Within PBE, PbSnSi3Ge5 (#8) is found to have an avg. distance from Sn to its 4 NNs of 2.654 angstrom and an avg. distance from Pb to its 4 NNs of 2.724 angstrom. Within TPSS, Bi substituting for Mo in 2H-MoSe2 (P63/mmc) (1 in 8) is found to have a calculated occupied-unoccupied gap of 0.000 eV. A Ti-on-W substitution (next to 10 Si) in ordered W0.75Mo0.25Ge0.25Si1.75 (#38) (1/6 substitution) was studied in PBE, where its substitution energy E_sub equals -0.4 eV. An Al-on-Si substitution (site 5 of 5) in Ni2Co3Si10 (#12) (1/30 substitution) was studied in PBEsol, where its density of electronic states g(E) within roughly 0.4 eV on either side of the Fermi level equals 0.227 states/eV per atom. Within PBE, Hf substituting for Nb in Li2NbBiO6 (R3) (1 in 4) is found to have a total spin moment per cell of 0.996 Bohr magnetons and a highest spin moment of any atom of 0.132 Bohr magnetons. Within RPBE, a two-dimensional (2D) nanosheet of VSSe (#156) (1 layer thick) (remark: doubtful) is found to have a density of electronic states g(E) within roughly 0.2 eV on either side of the Fermi level of 0.866 states/eV per atom. Within GFN1-xTB (tight binding), Si3C5 (#156) is found to have a volume of 10 Å³ per atom. A Ga-on-Mg substitution in rutile-type magnesium hydride (1/16 substitution) was studied in HSE06 (remark: doubtful: the moment doesn't fit the electron count, so bands are partly filled on this k-mesh), where its calculated largest eigenvalue gap in the neighborhood of the Fermi level equals 3.355 eV, its calculated occupied-unoccupied gap equals 0.000 eV, its total spin moment per cell equals 0.500 Bohr magnetons and its highest spin moment of any atom equals 0.153 Bohr magnetons. A Zn-on-In substitution in chalcopyrite copper indium diselenide (#122) (1/8 substitution) was studied in r2SCAN, where its lattice parameter a equals 5.759 angstrom, its c equals 11.65 angstrom, its ⟨d⟩ from the doped site to its 4 NNs equals 2.474 angstrom and its per-atom volume change ΔV/V_0 equals -1.753 %. Bi substituting for S (next to 3 Ti) in TiSnS4 (P-3m1) (under -1.2% of biaxial strain in the (0001) plane, 1 in 16) was studied in PBE+D3(BJ) (remark: doubtful), where its total spin moment per cell equals 0.143 Bohr magnetons and its highest spin moment of any atom equals 0.031 Bohr magnetons. epsilon-tantalum nitride(10-10) (#189) (12.0 Å thick film) was studied in PBE, where its density of electronic states g(E) within roughly 0.2 eV on either side of the Fermi level equals 0.343 states/eV per atom. Within AM05, the (11-20) surface of GaSe (P63/mmc) (5.8 Å film) is found to have a density of electronic states g(E) within roughly 0.4 eV on either side of the Fermi level of 0.312 states/eV per atom.